Calculated properties

With HSE06+D3(BJ), we obtain for a neutral Hf vacancy (V_Hf) in ordered Hf0.5Ti0.5Te2 [P-3m1, No. 164] (pure-element reservoirs, 36-atom supercell) (remark: doubtful: it includes the strain energy of another functional's geometry) an E_form of 5.78 eV.